Calculated properties

gas-phase dissociative ionization e⁻ + InMe(PH3) → InMe⁺ + PH3 + 2 e⁻ | B2GP-PLYP-D3(BJ)//ωB97X-D3(BJ) (remark: not checked against measurements) | 0 K thermochemical threshold energy: 7.50 eV
the gas-phase ion-pair formation e⁻ + HfClBr → HfBr⁺ + Cl⁻ + e⁻ | B2GP-PLYP-D3(BJ)//ωB97X-D3(BJ) (remark: not checked against measurements) | 0 K thermochemical threshold energy: 8.66 eV
ionizing collision of an electron with a free HfF₂Cl₂ molecule producing HfF₂Cl + Cl⁺ + 2e | r2SCAN-D4//ωB97X-D3(BJ) (remark: not checked against measurements) | 0 K thermochemical threshold energy: 18.31 eV
e + SiF₄(THF) → SiF₃(THF) + F⁻ (dissociative attachment, gas phase), thf: tetrahydrofuran | PBE0-D3(BJ)//ωB97X-D3(BJ) (remark: not checked against measurements) | 0 K thermochemical threshold energy: 3.36 eV
gas-phase dissociative electron attachment e⁻ + iPrOH → CH3CH(CH2)OH + H⁻, parent molecule: isopropanol | CCSD(T)//ωB97X-D3(BJ) (remark: not checked against measurements) | 0 K thermochemical threshold energy: 3.61 eV
gas-phase dissociative ionization e⁻ + Te(iPr) → Te⁺ + iPr + 2 e⁻ | r2SCAN-D4//ωB97X-D3(BJ) (remark: not checked against measurements; a structure keeps a stray imaginary mode) | 0 K thermochemical threshold energy: 10.93 eV
the gas-phase dissociative ionization e⁻ + SnMe3(NHtBu) → SnMe2(NHtBu) + CH3⁺ + 2 e⁻ | r2SCAN-D4//ωB97X-D3(BJ) (remark: not checked against measurements) | 0 K thermochemical threshold energy: 12.66 eV
gas-phase dissociative electron attachment e⁻ + Ta(NtBu)H3 → TaH3⁻ + NtBu | CCSD(T)//ωB97X-D3(BJ) (remark: not checked against measurements) | 0 K thermochemical threshold energy: 5.96 eV
reaction CH₂FCH=CH₂(g) + e⁻ → CHFCHCH₂(g) + H⁺(g) + 2e⁻, parent molecule: 3-fluoropropene | r2SCAN-D4//ωB97X-D3(BJ) | 0 K thermochemical threshold energy: 16.84 eV
gas-phase dissociative ionization e⁻ + Sn(OMe)4 → Sn(OMe)3⁺ + OCH3 + 2 e⁻ | ωB97M-V//ωB97X-D3(BJ) (remark: not checked against measurements) | 0 K thermochemical threshold energy: 10.67 eV
gas-phase reaction e + CoF → F⁺ + Co + 2e | B2GP-PLYP-D3(BJ)//ωB97X-D3(BJ) (remark: not checked against measurements; a ground state's spin is unsure) | 0 K thermochemical threshold energy: 21.64 eV
gas-phase dissociative ionization e⁻ + GaCl2(OMe) → GaCl2⁺ + OCH3 + 2 e⁻ | B2GP-PLYP-D3(BJ)//ωB97X-D3(BJ) (remark: not checked against measurements) | 0 K thermochemical threshold energy: 11.81 eV